{"compound": "Li2NbBiO6", "space_group": "R3", "system": "neutral Bi vacancy, 40-atom cell, from the pure elements", "method": "GGA-PBEsol", "formation energy [eV]": 8.60}